Q: What does r²SCAN give for HfPtAu [No. 107] (remark: metallic, and in good metals electrons carry most of the heat)?
A: The bulk-to-shear modulus ratio is 2.63, the speed of sound (longitudinal) is 4.02 km/s, the transverse sound velocity is 2.02 km/s, the mean sound speed is 2.26 km/s, the Debye characteristic temperature is 259 K and the κph,min is 0.66 W/(m K).

Q: What does r2SCAN+rVV10 give for NbS2 (niobium disulphide) [No. 160]?
A: The single-crystal elastic constant C11 is 174 GPa, the single-crystal elastic constant C12 is 48.9 GPa, the single-crystal elastic constant C13 is 10.7 GPa, the single-crystal elastic constant C33 is 49.7 GPa, the single-crystal elastic constant C44 is 9.1 GPa and the single-crystal elastic constant C14 is -2.1 GPa.

Q: What does r²SCAN give for LiAuCl4 (lithium tetrachloroaurate(III)) [No. 15]?
A: The single-crystal elastic constant C44 is 9.9 GPa, the single-crystal elastic constant C55 is 6.1 GPa, the single-crystal elastic constant C66 is 8.5 GPa, the single-crystal elastic constant C15 is 4.1 GPa, the single-crystal elastic constant C25 is 2.8 GPa and the single-crystal elastic constant C35 is 1.3 GPa.

Task: estimate the r2SCAN+rVV10 shifted to the HSE06 gap result for Cs2TeI2Cl4 [No. 139].
Answer: computed energy difference ΔE (absorption onset minus band gap) 0.25 eV, direct optical absorption onset E_onset at 10 μm⁻¹ 2.50 eV, linear absorption coefficient (direct transitions, 589 nm) 0.00 per μm and η_max of an ideal 0.5 μm thick solar cell (direct transitions only) 11.8 %

Task: estimate the r²SCAN result for BaMgHF3 [No. 63].
Answer: formation enthalpy -3.12 eV/atom

Q: What does r2SCAN+U+rVV10 shifted to the HSE06 gap give for Co(AsF3)2(AsF6)2 [P21/c]?
A: The n(0) is 1.50, the electronic dielectric constant is 2.24, the optical constant n at 589 nm is 1.51, the birefringence Δn at long wavelengths is 0.010, the 589 nm birefringence is 0.010 and the Vd is 64.

Task: estimate the r²SCAN result for Cu6FeGeS8 [No. 216].
Answer: shear modulus of elasticity 28.2 GPa, Young modulus 76.2 GPa, ν 0.35, density 4.46 g/cc, B 84.5 GPa and Ranganathan–Ostoja-Starzewski anisotropy index 0.66

Q: What does r²SCAN give for EuAu5In [No. 119]?
A: The minimum Au–In interatomic distance is 2.73 angstrom, the nearest-neighbour Au–Au distance is 2.81 angstrom and the minimum Eu–Au interatomic distance is 3.13 angstrom.

Q: What does r2SCAN shifted to the HSE06 gap give for shimazakiite-4O (dicalcium diborate)?
A: The direct optical absorption onset E_onset at 1 μm⁻¹ is 7.23 eV, the computed energy difference ΔE (absorption onset minus band gap) is 0.68 eV, the direct optical absorption onset E_onset at 10 μm⁻¹ is 7.99 eV, the linear absorption coefficient (direct transitions, 589 nm) is 0.00 per μm and the η_max of an ideal 0.5 μm thick solar cell (direct transitions only) is 0.0 %.

Task: estimate the r²SCAN result for TiTa3Nb4 [No. 123].
Answer: L* 74, color coordinate a* 5, colour coordinate b* -2 and chroma C* 5

Q: What does r²SCAN give for ZrPd4Pt [No. 65]?
A: The ε2 at 0.5 eV excluding the intraband (Drude) term is 47, the ε2 at 0.75 eV excluding the intraband (Drude) term is 40, the ε2 at 1 eV excluding the intraband (Drude) term is 35, the ε2 at 1.25 eV excluding the intraband (Drude) term is 31, the ε2 at 1.5 eV excluding the intraband (Drude) term is 26 and the ε2 at 2 eV excluding the intraband (Drude) term is 26.

Task: estimate the r2SCAN+U result for FeV2O6 [No. 102].
Answer: largest on-site spin moment (sphere-integrated) 3.92 Bohr magnetons and stabilization energy of the best altermagnetic state over the best competing magnetic state -20 meV per magnetic atom

Task: estimate the r²SCAN result for YPt [No. 63].
Answer: B0 110 GPa

Task: estimate the r²SCAN result for FeRuP [Pnma].
Answer: B0 214 GPa

Q: What does r²SCAN give for GdTaO4 (gadolinium orthotantalate) [No. 36]?
A: The magnitude of the Ta quadrupole coupling constant is 596 MHz and the highest Ta NQR frequency is 118 MHz.

Q: What does r2SCAN+U+rVV10 give for Mn3Sb5O9I3 [No. 2]?
A: The me* is 1.60 mₑ.